Calculated properties

Calculations on a neutral Ga-on-Se antisite in a sheet of GaSe (36-atom cell) with PBEsol (remark: doubtful) yield a net spin magnetisation per cell of 1 Bohr magnetons.
Calculations on N_O (4-fold site) in monoclinic NbYO4 (doped with 12.5% nitrogen) with PBEsol yield a net spin magnetisation per cell of 1 Bohr magnetons and a max. atomic spin moment m_s of 0.505 Bohr magnetons.
With r2SCAN, we obtain for V_Ta⁰ in M-type TaYO4 (simulation box of 24 atoms) a net spin magnetisation per cell of 5 Bohr magnetons and a max. atomic spin moment m_s of 1.031 Bohr magnetons.
Calculations on a neutral Mo vacancy in 2H-MoS2 [P63/mmc] (24-atom cell) with vdW-DF-cx (remark: doubtful: the moment doesn't fit the electron count, so bands are partly filled on this k-mesh) yield a net spin magnetisation per cell of 1.872 Bohr magnetons and a max. atomic spin moment m_s of 0.257 Bohr magnetons.
Calculations on N_O (site 4 of 4) in Zn2MgO3 [Pmm2, No. 25] (1-in-24 replacement) with revPBE+D3(BJ) yield a net spin magnetisation per cell of 1 Bohr magnetons and a max. atomic spin moment m_s of 0.645 Bohr magnetons.
Calculations on As_Se in SnTiS3Se [P3m1, No. 156] (1-in-4 replacement) with PBE+D3(BJ) (remark: doubtful) yield a net spin magnetisation per cell of 0.212 Bohr magnetons and a max. atomic spin moment m_s of 0.035 Bohr magnetons.
Calculations on a neutral Na vacancy (site 3 of 3) in Na5ReO6 [C2/m] (36-atom cell) with PBE yield a net spin magnetisation per cell of 1 Bohr magnetons and a max. atomic spin moment m_s of 0.163 Bohr magnetons.
With PBEsol, we obtain for Nb_Hf (site 1 of 2) in TiZrHf2O8 [Pm, No. 6] (1-in-4 replacement) (remark: doubtful) a net spin magnetisation per cell of 1 Bohr magnetons and a max. atomic spin moment m_s of 0.342 Bohr magnetons.
Calculations on P_Si (site 1 of 3) in SnSiC2 [P3m1, No. 156] (1-in-9 replacement) with PBE (remark: doubtful: the moment doesn't fit the electron count, so bands are partly filled on this k-mesh) yield a net spin magnetisation per cell of 0.625 Bohr magnetons and a max. atomic spin moment m_s of 0.033 Bohr magnetons.
Calculations on In_Hf in HfSiO4 [P63mc, No. 186] (doped with 16.7% indium) with PBE yield a net spin magnetisation per cell of 1 Bohr magnetons and a max. atomic spin moment m_s of 0.126 Bohr magnetons.
Calculations on V_Ca⁰ in AlLaCaO4 [I4mm, No. 107] (simulation box of 35 atoms) with PBE+D3 (remark: doubtful) yield a net spin magnetisation per cell of 1.998 Bohr magnetons.
With r2SCAN, we obtain for Fe_Hf in Hf2SrBaO6 [Cmmm, No. 65] (doped with 12.5% iron) (remark: doubtful) a net spin magnetisation per cell of 4 Bohr magnetons and a max. atomic spin moment m_s of 3.181 Bohr magnetons.
Calculations on I_S in antifluorite Rb2S [Fm-3m, No. 225] (doped with 6.25% iodine) with LDA (remark: doubtful: the moment doesn't fit the electron count, so bands are partly filled on this k-mesh) yield a net spin magnetisation per cell of 0.669 Bohr magnetons and a max. atomic spin moment m_s of 0.031 Bohr magnetons.
With PBE, we obtain for Bi_Te in FeTeS [Pmn21, No. 31] (doped with 12.5% bismuth) (remark: doubtful: the moment doesn't fit the electron count, so bands are partly filled on this k-mesh) a net spin magnetisation per cell of 0.570 Bohr magnetons and a max. atomic spin moment m_s of 0.094 Bohr magnetons.
With PW91, we obtain for Pt_Mn in MnLi3O2F2 [Cmmm, No. 65] (1-in-4 replacement) a net spin magnetisation per cell of 3 Bohr magnetons and a max. atomic spin moment m_s of 3.443 Bohr magnetons.
With r2SCAN+D3(BJ), we obtain for Cd_Ga (next to 1 Ga and 3 Se) in Ga2In2SSe3 [P3m1, No. 156] (doped with 25% cadmium) (remark: doubtful) a net spin magnetisation per cell of 0.154 Bohr magnetons and a max. atomic spin moment m_s of 0.037 Bohr magnetons.